Simulation summary

Formula & Case & Method & Remark & Indium-115 quadrupolar coupling C_Q [MHz] \\
\hline
melt-quenched amorphous InGaZnO4 (quench rate 270 K/ps) & In atom (bonded to 5 O at 2.07 to 2.33 Å) (the higher in coupling of 2 such), pristine, quenched model 4 & LAK on r²SCAN geometries & such values missed their lab check, which had only other elements; a learned potential made the glass & 415 \\